Computed values

WC run on In2SeS (R3m) finished: mean electron mass = 0.08 electron masses
RPBE+D3 run on ZnSnBr6, sheet (remark: doubtful: the differences between the cells may be largely numerical noise or rounding) finished: mean electron mass = 1.16 electron masses